Relaxed structures from a DFT study of the aqueous equilibrium [Ga(H2PO4)2(H2O)4]⁺ + H2PO4⁻ ⇌ [Ga(H2PO4)3(H2O)3] + H2O; ligand, in any protonation state: phosphate

They can include metastable forms and fragments. Learned potentials proposed many of the starting structures.

A dissolved species (1 Ga, 12 H, 15 O and 3 P atoms, singlet), relaxed in B3LYP-D4 in a continuum of water:
31
pbc="F F F"
Ga 0.073 -0.968 0.206
O -2.232 1.346 -2.077
P -2.511 0.618 -0.801
O -1.66 -0.631 -0.578
O -2.37 1.541 0.48
O -4.045 0.211 -0.829
O 0.581 2.349 3.088
P 1.152 1.564 1.828
O 0.014 0.692 1.252
O 1.411 2.767 0.867
O 2.366 0.753 2.161
O 0.034 0.813 -3.196
P 1.26 0.864 -2.208
O 1.177 -0.289 -1.211
O 2.504 0.584 -3.157
O 1.45 2.22 -1.605
O 0.1 -2.767 -0.788
O -0.979 -1.927 1.702
O 1.773 -1.557 1.146
H -1.49 1.386 0.925
H -4.37 -0.238 -0.03
H 0.502 1.809 3.893
H -0.868 1.029 -2.776
H 2.511 -0.293 -3.579
H 1.434 2.531 -0.137
H 0.933 -2.942 -1.259
H -0.086 -3.562 -0.26
H -0.61 -2.748 2.07
H -1.895 -2.13 1.442
H 1.691 -2.272 1.798
H 2.148 -0.753 1.63

A dissolved species (1 Ga, 12 H, 15 O and 3 P atoms, singlet), relaxed in B3LYP-D4 in a continuum of water:
31
pbc="F F F"
Ga 0.306 0.742 -0.02
O -1.252 0.666 4.064
P -0.062 0.232 3.102
O -0.55 0.289 1.649
O 1.177 1.047 3.335
O 0.075 -1.272 3.531
O 1.704 -3.406 -0.642
P 0.809 -2.403 0.219
O 1.019 -1.014 -0.385
O 1.206 -2.605 1.645
O -0.696 -2.827 0.028
O -1.862 -1.786 -2.043
P -1.743 -0.312 -2.216
O -1.354 0.521 -1.008
O -3.136 0.213 -2.767
O -0.639 0.082 -3.312
O 1.283 1.309 -1.754
O -0.295 2.708 0.216
O 1.998 1.378 0.898
H -1.411 1.626 4.095
H 1.86 1.307 1.897
H 0.52 -1.844 2.812
H 1.567 -3.348 -1.604
H -1.157 -2.447 -0.79
H -3.189 1.173 -2.918
H -0.604 -0.481 -4.104
H 0.804 0.953 -2.534
H 1.335 2.271 -1.885
H -0.9 3.027 -0.475
H 0.415 3.369 0.286
H 2.772 0.833 0.678

A dissolved species (1 Ga, 12 H, 15 O and 3 P atoms, singlet), relaxed in B3LYP-D4 in a continuum of water:
31
pbc="F F F"
Ga 0.304 0.741 -0.018
O -1.247 0.674 4.069
P -0.064 0.227 3.104
O -0.552 0.296 1.652
O 1.187 1.024 3.338
O 0.053 -1.28 3.528
O 1.696 -3.41 -0.639
P 0.798 -2.407 0.219
O 1.014 -1.017 -0.38
O 1.186 -2.613 1.646
O -0.707 -2.827 0.019
O -1.86 -1.782 -2.055
P -1.743 -0.307 -2.221
O -1.354 0.52 -1.009
O -3.136 0.219 -2.769
O -0.64 0.093 -3.316
O 1.286 1.306 -1.751
O -0.306 2.706 0.206
O 1.997 1.375 0.901
H -1.397 1.635 4.099
H 1.862 1.296 1.9
H 0.497 -1.854 2.81
H 1.567 -3.346 -1.602
H -1.162 -2.445 -0.802
H -3.19 1.18 -2.916
H -0.608 -0.465 -4.113
H 0.805 0.956 -2.533
H 1.35 2.267 -1.88
H -0.807 3.056 -0.55
H 0.401 3.35 0.387
H 2.771 0.834 0.674

A dissolved species with 12 outer waters (1 Ga, 36 H, 27 O and 3 P atoms, singlet), relaxed in B3LYP-D4 in a continuum of water:
67
pbc="F F F"
Ga -0.325 0.208 -0.109
O -1.958 0.446 3.964
P -0.918 -0.215 2.995
O -1.315 0.116 1.551
O 0.505 0.222 3.294
O -1.138 -1.737 3.309
O 0.35 -4.041 -0.788
P -0.475 -3.042 0.122
O 0.119 -1.665 -0.137
O -0.437 -3.503 1.553
O -1.98 -3.108 -0.342
O -2.497 -1.996 -2.616
P -2.331 -0.511 -2.531
O -1.929 0.038 -1.167
O -3.667 0.208 -2.941
O -1.216 -0.018 -3.565
O 0.863 0.327 -1.824
O -0.63 2.222 -0.286
O 1.409 0.643 0.84
H -2.112 1.45 3.792
H 1.221 0.563 1.818
H -0.831 -2.416 2.615
H 0.813 -3.554 -1.541
H -2.182 -2.711 -1.255
H -3.766 1.16 -2.584
H -0.76 -0.755 -4.115
H 0.281 0.368 -2.617
H 1.45 1.1 -1.865
H -0.764 2.49 -1.238
H 0.107 2.789 0.07
H 2.162 0.007 0.667
O 3.926 -2.886 -1.325
H 3.78 -2.28 -0.561
H 4.759 -2.593 -1.723
O -2.231 2.944 3.467
H -1.262 3.143 3.41
H -2.567 2.999 2.543
O -1.145 2.875 -2.845
H -0.678 3.599 -3.291
H -1.036 2.09 -3.413
O 2.638 -1.515 3.297
H 1.858 -0.914 3.382
H 3.226 -1.293 4.035
O 1.477 3.423 0.83
H 1.918 2.551 0.78
H 2.066 4.057 0.393
O -3.068 3.052 0.762
H -3.084 4.013 0.631
H -2.186 2.77 0.429
O 3.451 -1.059 0.735
H 4.266 -0.533 0.767
H 3.271 -1.309 1.679
O -3.804 2.647 -2.066
H -3.743 2.688 -1.089
H -2.909 2.917 -2.37
O 1.564 -2.522 -2.585
H 2.5 -2.663 -2.286
H 1.317 -1.672 -2.173
O 0.509 3.069 3.462
H 0.597 2.091 3.471
H 0.873 3.331 2.591
O 0.104 -1.826 -4.835
H 0.696 -2.194 -4.137
H -0.44 -2.573 -5.131
O 1.957 -4.193 2.771
H 1.108 -4.031 2.305
H 2.243 -3.29 3.023
